crystal  space group  case  theory  binding energy of an extra lithium atom to the host lattice [eV]  voltage for inserting one lithium atom [V]  V(host + one Li atom) − V(host) [Å³]  total magnetic moment of the cell with one extra Li atom relative to the pristine cell [Bohr magnetons]
Li2GeO3  C2/c  interstitial Li  r2SCAN  -2.00  -2.00  19.3  1